crystal, system, functional, remark, isotropic component of the ⁹¹Zr hyperfine tensor [MHz]
monoclinic zirconia, "Cl replacing O (Cl_O), charge +2, spin 1/2, on the O site with 3 Zr at a mean 2.09 Å, about C1 symmetry, nucleus: Zr with 7 O at 2.06 to 2.30 Å and 1 Cl at 2.95 Å, 2.19 Å from the atom with the most spin", DD-PBE0 on HSE06 geometries, this charge is never the stable one; the isotropic part is numerically unsure by about 3 MHz; the isotropic part lacks core polarization, 6.38